Computed values

Calculations on the (0001) surface of Sc4Co2Cu (R-3m) (7.0 Å film) with HSE06 yield a vacuum work function of 2.89 eV. Calculations on the (100) surface of Nb6WPt (I4/mmm) (11.4 Å film) with HSE06 yield a vacuum work function of 4.43 eV. With PBEsol, we obtain for a (11-20)-oriented Ca1 Cu2 Ge2 Y1 surface (P-3m1) (6.3 Å film) a vacuum work function of 4.11 eV. With HSE06, we obtain for a (010)-oriented Ge1 La6 Se5 surface (C2/m) (19.3 Å film) a vacuum work function of 2.34 eV. Calculations on a (110)-oriented Ag1 Al1 Cu1 Ti1 surface (P4mm) (6.0 Å film) with PBEsol yield a vacuum work function of 4.33 eV. Calculations on a 2D form of Pt1 Se2 Ta1 Te2 (Pm) (1 layer) with optB88-vdW (remark: doubtful) yield a vacuum work function of 4.46 eV. With r²SCAN, we obtain for a (110)-oriented Al1 Fe2 Si1 surface (P4/mmm) (11.8 Å film) a vacuum work function of 4.62 eV. Calculations on a Sn substitutional on Bi in a sheet of Bi1 Cu1 Zn1 (1 in 8) with MS-PBEl (remark: doubtful) yield a vacuum work function of 3.90 eV. With PBEsol, we obtain for a (110)-oriented Ni3 Ru1 Y4 surface (P4/mmm) (7.1 Å film) a vacuum work function of 3.50 eV. With PBEsol, we obtain for a (100)-oriented Br2 Cl4 Cs2 Ir1 surface (I4/mmm) (14.8 Å film) a vacuum work function of 5.97 eV. Calculations on a (110)-oriented Ir2 Mg1 Sc3 surface (P4/mmm) (4.4 Å film) with HSEsol+SOC yield a vacuum work function of 3.59 eV. With r²SCAN, we obtain for a (010)-oriented Sb5 Se1 Y6 surface (C2/m) (19.2 Å film) a vacuum work function of 3.86 eV. With r²SCAN, we obtain for a (100)-oriented Al1 Ca1 Si1 Zn2 surface (I-4m2) (6.0 Å film) a vacuum work function of 3.97 eV. Calculations on a (001)-oriented Ag8 Al1 surface (I4/mmm) (8.1 Å film) with PBEsol yield a vacuum work function of 4.45 eV. With HISS, we obtain for the (0001) surface of TiAl (titanium aluminide) (R-3m) (9.1 Å film) a vacuum work function of 4.32 eV. Calculations on a (311)-oriented Cu1 Sn2 surface (Fm-3m) (9.6 Å film) with PBEsol yield a vacuum work function of 4.19 eV.